chalcopyrite zinc germanium phosphide(110), d_slab = 7.7 Å
functional: DFT-PBE
ionisation energy: 5.28 eV

Sb₂SeTe₂ (space group R3m, rhombohedral), two-dimensional (2D) nanosheet, 2-layer-thick film
functional: r2SCAN+D3(BJ)
mean NN distance: 2.949 Å
thickness d from the bottommost to the topmost atom: 17.34 Å
avg. interlayer spacing: 10.10 Å

InAl₂ScO₆ (space group R3, rhombohedral)
functional: MACE-MPA-0+D3(BJ) (machine-learned potential)
ΔEf: -2.93 eV atom⁻¹

Sb₂Se₂₅ (space group C2, monoclinic), distant pair
functional: PBE+D3(BJ)
remark: doubtful: it includes the strain energy of another functional's geometry
defect pairing energy (negative when pairing is favourable): -0.093 eV

Hf₂SrBaO₆ (space group I4̄2m, tetragonal)
functional: DFT-PBE
ΔEf: -3.40 eV atom⁻¹

VRuO₄(100) (space group Cmmm, orthorhombic), d_slab = 6.5 Å
functional: DFT-PBE
DOS within ~0.2 eV of EF: 0.468 states/eV per atom

4H hexagonal silver(0001), d_slab = 4.7 Å
functional: PBE+rVV10L
surface energy: 1.01 J/m²
expt.: Ag (Fm-3m): mean surface energy = 1.14 J/m² (crystal-vapor)

KCsBrI (space group Pmm2, orthorhombic), neutral vacant potassium site (Va(K)), +1% biaxial strain in the (100) plane of the ordered structure, 32-atom supercell
functional: DFT-PBEsol
remark: doubtful
M_tot per cell: 0.900 μ_B

wulfenite (lead molybdate), (001) slab, d_slab = 6.0 Å
functional: DFT-PBE
conduction band minimum below the vacuum level: 3.81 eV

Hf3Zr2Sn (space group Pmm2), Y substituting for Zr (site 3 of 3), 1 in 8
functional: vdW-DF-cx
remark: doubtful: it includes the strain energy of another functional's geometry
ΔE_sub: 0.49 eV

SrLi4CTe (space group R3m), (11-20) surface, 4.3 Å film
functional: DFT-PBE
remark: doubtful: the cells may differ in a second way, such as a distortion that only some of them made, so their differences needn't come from the stated change
ionisation energy: 3.00 eV

tetrataenite (FeNi), neutral oxygen interstitial (Oᵢ), 32-site supercell
functional: DFT-PBEsol
DOS within ~0.4 eV of EF: 0.845 states/eV per atom
spin polarization around the Fermi energy: -26.69 %
largest atomic spin magnetic moment: 2.573 μ_B